DFT results

Calculations on the Mn_{B} defect in boron nitride (F-43m, No. 216) (charge +2, spin 1, about Td symmetry, nucleus: B with 4 N at 1.55 to 1.56 Å, 5.13 Å from the atom with the most spin, mean of 12 alike) with DD-PBE0 on HSE06 geometries yield an isotropic ¹¹B hyperfine coupling constant of 0.27 MHz, a ¹¹B anisotropic hyperfine constant b (A∥ = a + 2b) of 0.14 MHz, a ¹¹B quadrupolar coupling constant C_Q of 0.18 MHz and a net spin within the atom's Voronoi cell of 0.000 electrons.